First-principles data

C6H12AgN2O8 (space group P-1), at 4 GPa
functional: HSE06+D3(BJ)
mean atomic volume: 8.0 Å3/atom

caesium hexafluorobromate (CsBrF$_6$) (space group R$\bar{3}$m)
functional: GLLB-SC
calculated lowest direct band-gap energy E$_{dir}$: 6.176 eV

MgY$_2$Ag (space group P4/mmm)
functional: AM05
N(E) within ~0.2 eV of E$_F$: 1.115 states/eV per atom
mean magnitude of the group velocity on the Fermi surface: 2.384 10⁵ m/s

Zr$_3$Pd$_5$ (space group P4/mmm)
functional: r²SCAN
stiffness matrix element C33: 264.1 GPa
stiffness matrix element C44: 46.92 GPa
Poisson's ratio (Voigt–Reuss–Hill average): 0.359
aggregate compressional wave velocity V$_P$: 4.881 km s⁻¹
S-wave velocity of the polycrystalline material: 2.287 km s⁻¹
Debye temperature from elastic wave velocities: 294.8 K

Sr$_2$Au$_2$TiSe$_5$ (space group C2/m)
functional: GGA-PBEsol
calculated energy gap: 0.00 eV

CsCl-type CoGa
functional: GW (G₀W₀@PBE)
N(E) within ~0.2 eV of E$_F$: 0.680 states/eV per atom
mean magnitude of the group velocity on the Fermi surface: 2.192 10⁵ m/s

HfNbSnS$_6$ (space group P$\bar{3}$1m)
functional: SCAN+rVV10
calculated energy gap: 0.00 eV

Ni$_2$Ag$_2$In$_5$Bi (space group P3m1), -1.5% (0001) biaxial strain
functional: r²SCAN
a: 4.468 Å
cell length c: 12.09 Å
mass density: 8.865 g/cc
average nearest-neighbour interatomic distance: 2.749 Å
shortest In nearest-neighbour distance: 2.591 Å
maximum first-shell bond length around indium: 3.478 Å

C$_4$H$_9$NO$_4$Se (space group Pc), pressurized to 3 GPa
functional: r²SCAN
calculated energy gap: 4.01 eV

SnIBr2 (space group C2/m), -2% biaxial strain in the (001) plane
functional: DFT-LDA
mean atomic volume: 34.9 Å3/atom

Ga$_7$AlS$_8$ (space group P3m1), +1% (0001) biaxial strain
functional: HSE06+D3
calculated energy gap: 2.23 eV

YZrFeGe$_2$ (space group C2/m)
functional: HSE
N(E) within ~0.2 eV of E$_F$: 0.439 states/eV per atom

CdI2-type ytterbium(II) iodide (space group P$\bar{3}$m1)
functional: r²SCAN+rVV10
remark: 4f levels left out
calculated lowest direct band-gap energy E$_{dir}$: 4.791 eV

K3SeO4F (space group I4/mcm)
functional: WC
remark: doubtful: it includes the strain energy of another functional's geometry
formation enthalpy: -1.72 eV/atom

cesium monouranate (Cs$_2$UO$_4$) (space group I4/mmm), +2.25% (001) biaxial strain
functional: r²SCAN+D3(BJ)
ε(0): 14.3

PdCuIn$_2$ (space group P$\bar{6}$m2)
functional: r²SCAN
formation enthalpy: -0.12 eV/atom